DFT results

Pb5CdS4Se2 in Amm2; rev-vdW-DF2; lattice constant a: 4.333 Å; lattice constant b: 4.126 Å; lattice constant c: 35.15 Å; density: 7.582 g/cm³; mean distance to the nearest neighbour: 2.745 Å
fluorite-type PtAl2; PBEsol; density of states within about 0.2 eV of the Fermi level: 0.393 states/eV per atom; mean Fermi velocity: 9.927 10⁵ m/s
Hg2ZnTe3 in C2; PBE+D3(BJ); electron effective mass: 0.24 m_e
LiCu3O2 in R-3m; LDA; shear modulus (Hill average): 5.24 GPa; Young's modulus (Hill average): 15.48 GPa; elastic constant C11: 124.5 GPa; elastic constant C12: 116.9 GPa; elastic constant C13: 107.6 GPa
ordered LaMg1.5Cd2.5 in Amm2; PET-OMat-S (machine-learned potential); volume: 26.5 Å³/atom
Cd2ZnTe3 in P3m1; LDA; elastic constant C33: 83.37 GPa; elastic constant C44: 15.37 GPa; Poisson's ratio (Hill average): 0.335; longitudinal speed of sound in a polycrystal: 3.464 km/s; transverse speed of sound in a polycrystal: 1.725 km/s; elastic Debye temperature: 182.6 K
ordered Ba0.5Sr0.5ZrO3 in Cmmm; SevenNet-0+D3(BJ) (machine-learned potential); formation energy: -3.34 eV/atom
Sn2PbSi in R3m; r2SCAN; density: 6.004 g/cm³; mean distance to the nearest neighbour: 2.687 Å; lattice constant a: 4.521 Å; lattice constant c: 22.15 Å; mean distance from the Pb site to its 4 nearest neighbours: 2.786 Å
AgAuNi2In8 in P422; PBE; calculated band gap: 0.00 eV
In3AlO6 in R3; PBE; lattice constant a: 5.384 Å; lattice constant c: 14.25 Å; density: 6.509 g/cm³; mean distance to the nearest neighbour: 2.018 Å; shortest distance from Al to its first shell of neighbours: 1.939 Å; longest distance from Al to its first shell of neighbours: 2.007 Å
Ge2SnTiO6 in P4/mmm; SevenNet-0 (machine-learned potential); lowest optical phonon at the zone centre (negative if imaginary): -284.1 cm⁻¹
BC2P in P2221, -3.6% uniaxial strain along [100]; PBE+D3(BJ) (remark: doubtful: it includes the strain energy of another functional's geometry); energy relative to the unstrained cell: 11.79 meV/atom